{"formula": "the gas-phase reaction Ti(nPr)(NMe2)3 → Ti(NMe2)3 + nPr", "xc": "ωB97M-V//PBE0-D3(BJ)", "bond dissociation enthalpy at 298 K [kJ/mol]": 247.7, "Gibbs energy of reaction at 298 K and 1 bar [kJ/mol]": 189, "Gibbs energy of reaction at 500 K and 1 bar [kJ/mol]": 148, "Gibbs energy of reaction at 700 K and 1 bar [kJ/mol]": 108}
{"formula": "gas-phase reaction SeBr → Se + Br", "xc": "r2SCAN-D4//PBE0-D3(BJ)", "bond dissociation enthalpy at 298 K [kJ/mol]": 239.5}
{"formula": "gas-phase reaction InH2Cl → InHCl + H", "xc": "ωB97M-V//PBE0-D3(BJ)", "remark": "not checked against measurements", "bond dissociation enthalpy at 298 K [kJ/mol]": 293.4, "Gibbs energy of reaction at 298 K and 1 bar [kJ/mol]": 258, "Gibbs energy of reaction at 500 K and 1 bar [kJ/mol]": 233, "Gibbs energy of reaction at 700 K and 1 bar [kJ/mol]": 208}
{"formula": "gas-phase reaction GaEt3(py) → GaEt3 + pyridine", "case": "py: pyridine", "xc": "r2SCAN-D4//PBE0-D3(BJ)", "remark": "this method missed its lab check", "bond dissociation enthalpy at 298 K [kJ/mol]": 82.2}